InAlAsSb(100) slab (#59), d_slab = 7.5 Å; hybrid DFT (HSE06) (remark: doubtful); average DOS within approximately ±0.2 eV of the Fermi level 0.358 states/eV per atom
Co2CuAl3(110) slab (#123), d_slab = 8.0 Å; DFT (PBEsol); average DOS within approximately ±0.2 eV of the Fermi level 0.611 states/eV per atom
SnAs (I4mm), (100) surface, 9.9 Å film; DFT (r2SCAN); average DOS within approximately ±0.2 eV of the Fermi level 0.580 states/eV per atom
UReB4(010) slab (#65), d_slab = 4.6 Å; DFT (r2SCAN); average DOS within approximately ±0.2 eV of the Fermi level 0.664 states/eV per atom
BiTeS2O(101) slab (#129), d_slab = 11.3 Å; DFT (LDA) (remark: doubtful); average DOS within approximately ±0.2 eV of the Fermi level 0.232 states/eV per atom
Ti3RuZn2 (P4/mmm); DFT (PBEsol); average DOS within approximately ±0.2 eV of the Fermi level 0.450 states/eV per atom; Hill shear modulus 72.32 GPa; aggregate Young's modulus Y (VRH) 187.7 GPa; C11 248.2 GPa; C12 115.6 GPa; C13 124.2 GPa
NbMo4, slab model of the (010) surface, film thickness ~9 Å, {110}-oriented with respect to the parent cubic axes, W in place of the outermost Mo; DFT (r2SCAN); average DOS within approximately ±0.2 eV of the Fermi level 0.730 states/eV per atom
FeCo5Al6(010) slab (#65), d_slab = 18.0 Å; DFT (r2SCAN); average DOS within approximately ±0.2 eV of the Fermi level 0.388 states/eV per atom